Computed values

We ran r2SCAN on TiAu4 in I4/m (remark: doubtful: the average over energy may be far from the value at the Fermi level itself, and can even change the other way) and found that its density of states within about 0.4 eV of the Fermi level is 0.712 states/eV per atom.
We ran r²SCAN+D3(BJ) on Cu3Ca2O5 in Cmmm and found that its density of states within about 0.4 eV of the Fermi level is 0.245 states/eV per atom.
When neutral Zr on the Hf site in Ti2ZrHfSi8 in Pmm2 (48-atom supercell) is calculated with HSE06, the density of states within about 0.4 eV of the Fermi level is 0.215 states/eV per atom.
When a substitutional In impurity at the Ga site in hexagonal GaTe (1/16 substitution) is calculated with r²SCAN+D3(BJ), the density of states within about 0.4 eV of the Fermi level is 0.020 states/eV per atom.
When a neutral Bi vacancy (site 2 of 2) in Y5SbBi4 in Immm (30-atom cell) is calculated with PBEsol, the density of states within about 0.4 eV of the Fermi level is 0.273 states/eV per atom.
We ran r²SCAN+SOC on a substitutional Nb atom in Au (1/27 substitution) and found that its density of states within about 0.4 eV of the Fermi level is 0.456 states/eV per atom.
We ran PBEsol on In substituting for Sn (site 2 of 4) in Au5GaSn4 in P1 (1 in 12) and found that its density of states within about 0.4 eV of the Fermi level is 0.376 states/eV per atom.
When GaIr8Nb2Y4Si5 in Cmm2 (pair in the far arrangement) is calculated with r²SCAN-L, the density of states within about 0.4 eV of the Fermi level is 0.569 states/eV per atom.